formula, symmetry, theory, result
CsTaO₂F₂, "P6̄2m, no. 189", DFT (r2SCAN), pressure coefficient of the mean refractive index 15.24 10⁻³ per GPa; stress-optical constant C_max 11.25 per TPa; maximum acousto-optic figure of merit M2 for longitudinal waves 9.51 10⁻¹⁵ s³/kg; maximum n⁷p²/(ρv) for Brillouin scattering 143.2 10⁻⁹ m² s/kg
tI-Na₂ZnSn₅, -, hybrid DFT (HSE06), computed minimum direct band gap 0.34 eV
Ba₃WO₃N₂, "Cc, no. 9", r2SCAN+rVV10, crystal density 6.80 g/cm^3; energy above the lowest-energy combination of other phases -30 meV per atom; cohesive energy 5.92 eV/atom
BiSbF₆, "Pmn2₁, no. 31", HSE06 with spin-orbit coupling, overall weight of one spin axis in the CB-edge spin texture with the HSE06 hybrid functional 100 %; Eg^dir − Eg (HSE06+SOC) 0.23 eV; valence-band-edge valley splitting calculated with HSE06 0.000 meV
Bi₂I₅Cl, "Cm, no. 8", r2SCAN+rVV10, formation energy per atom -0.6 eV/atom
La₂HgO₂Se₂, "P4₂/nmc, no. 137", hybrid DFT (HSE06), computed energy gap 2.3 eV
GeOSe, "Cmc2₁, no. 36", DFT (r2SCAN), ion-clamped dielectric constant 4.84
KBaBi, "P6̄2m, no. 189", r2SCAN+rVV10, cell volume per atom 42 Å3/atom